Simulation summary

Compound	Case	Functional	Remark	Result
clean Ru(0001)	reaction C8H10N* + H2O → PhNMe2 + OH* at a full inhibitor layer of N,N-dimethylaniline (bound by PhNMe2 → C8H10N* + ½ H2; 1.9 per nm²), slab cell with a surface area of 1.57 nm²	RPBE//r2SCAN+rVV10	r2SCAN+rVV10 missed its lab check on layers' densities and losses	ΔE_r for forming the adsorbed products from the non-interacting reactants 0.10 eV; reaction energy including product desorption, relative to the separated reactants -1.16 eV; desorption energy of the gaseous by-product -1.26 eV
Cu2O(100) model of the Cu native oxide, with 5.6 bridging OH sites per nm²	reaction Ru(cymene)(chd) → C16H21Ru* + H* (by C-H scission, and then H2O leaves to the gas, taking the surface's OH with it; Ru(cymene)(chd) = (1,3-cyclohexadiene)(p-cymene)ruthenium), slab cell with a surface area of 1.43 nm²	rev-vdW-DF2//r2SCAN+rVV10	not checked against measurements	reaction energy including product desorption, relative to the separated reactants -0.46 eV
Si(100)-(2×1):OH,H (one pair per dimer, OH confined to one side of the dimer row)	reaction O-H* + RuCp2 → O-Ru(C5H5)* + CpH (RuCp2 = bis(cyclopentadienyl)ruthenium), slab cell with a surface area of 1.18 nm²	r2SCAN+rVV10	not checked against measurements	ΔE_r for forming the adsorbed products from the non-interacting reactants 0.45 eV; reaction energy including product desorption, relative to the separated reactants 2.19 eV; reaction energy including product desorption, relative to the separated reactants, with the surface annealed 1.71 eV; desorption energy of the gaseous by-product 1.75 eV
monoclinic HfO2(-111) hydroxylated to 2.3 OH/nm² at terminal sites and 2.3 OH/nm² at bridging sites	reaction O-H* + RuO4 → O-RuO3(OH)*, slab cell with a surface area of 1.31 nm²	optB88-vdW//r2SCAN+rVV10	not checked against measurements; other bonds change too; the reference surface relaxed to a lower form; the surface rearranged as it relaxed	ΔE_r for forming the adsorbed products from the non-interacting reactants -0.81 eV
hydrogen-passivated Si0.5Ge0.5(100)-(2×1) surface with a single H on every dimer atom	reaction Si-H* + Si3H8 → Si-SiH(SiH3)2* + H2, slab cell with a surface area of 1.22 nm²	HSE06-D3(BJ)//r2SCAN+rVV10	not checked against measurements; one random arrangement of the alloy	ΔE_r for forming the adsorbed products from the non-interacting reactants -0.82 eV; reaction energy including product desorption, relative to the separated reactants -0.73 eV; desorption energy of the gaseous by-product 0.09 eV
clean W(110)	reaction [C3H5O]* + Hf(NMe2)4 → NMe2* + [C3H5O]Hf(NMe2)3* (Hf(NMe2)4 = tetrakis(dimethylamido)hafnium) at a full inhibitor layer of acetone (bound by acetone → C3H5O* + ½ H2; 4.7 per nm²), less one molecule per cell,, slab cell with a surface area of 1.48 nm²	rev-vdW-DF2//r2SCAN+rVV10	not checked against measurements	ΔE_r for forming the adsorbed products from the non-interacting reactants 0.04 eV
disordered RuO2 on Ru(0001) with an OH density of 3.8 nm⁻² (ruthenium native-oxide model)	reaction Ru(tmm)(CO)3 → Ru(tmm)(CO)2* + CO (Ru(tmm)(CO)3 = tricarbonyl(trimethylenemethane)ruthenium) at a full inhibitor layer of acetylacetone (enol) (bound by Hacac + OH* → C5H7O2* + H2O; 2.5 per nm²), less one molecule per cell,, slab cell with a surface area of 1.57 nm²	r2SCAN+rVV10	not checked against measurements; one patch of a glass that a learned potential made; other bonds change too	reaction energy including product desorption, relative to the separated reactants 0.22 eV
SiO2(101) (α-cristobalite, NH2 coverage 4.9 nm⁻²)	reaction Mo(CO)6 → MoC6O6(NH2)* (in which the surface's Si-N bond parts, with what it took from the surface in brackets), slab cell with a surface area of 1.63 nm²	optB88-vdW//r2SCAN+rVV10	not checked against measurements; the slab has a lower form; the surface is metastable, as it has a lower form	ΔE_r for forming the adsorbed products from the non-interacting reactants -0.48 eV
hydroxylated hexagonal La2O3(0001) (10.0 OH/nm²)	reaction O-H* + HfCl4 → O-HfCl3* + HCl at a full inhibitor layer of butanethiol (bound by BuSH + OH* → C4H9S* + H2O; 5.8 per nm²), slab cell with a surface area of 1.20 nm²	optB88-vdW//r2SCAN+rVV10	not checked against measurements; other bonds change too; the slab has a lower form; the surface has many forms, and lower ones may exist	reaction energy including product desorption, relative to the separated reactants 1.30 eV
clean Mo(110)	reaction MoO2Br2 → MoO2Br* + Br* at a full inhibitor layer of butanethiol (bound by BuSH → C4H9S* + ½ H2; 5.9 per nm²), slab cell with a surface area of 1.54 nm²	optB88-vdW//r2SCAN+rVV10	not checked against measurements; other bonds change too; the inhibitors move aside, over an unknown barrier	ΔE_r for forming the adsorbed products from the non-interacting reactants -1.99 eV
TiN(111) surface with a full O monolayer at bulk-continuation N sites, one in three O present as O-H	reaction CoCp(CO)2 → Co(C5H5)(CO)* + CO (CoCp(CO)2 = dicarbonyl(cyclopentadienyl)cobalt), slab cell with a surface area of 0.93 nm²	RPBE//r2SCAN+rVV10	not checked against measurements	reaction energy including product desorption, relative to the separated reactants 2.16 eV
wurtzite CoO(0001) with 5.7 bridging OH per nm² (a model of cobalt's native oxide)	reaction C4H9O3P* + H* + H2O → BuPO3H2 + OH* at a full inhibitor layer of butylphosphonic acid (bound by BuPO3H2 → PC4H10O3* + H*; 2.8 per nm²), 1.40 nm² cell	r2SCAN+rVV10	this method missed its lab check on layers' densities and losses; other bonds change too	reaction energy including product desorption, relative to the separated reactants 2.04 eV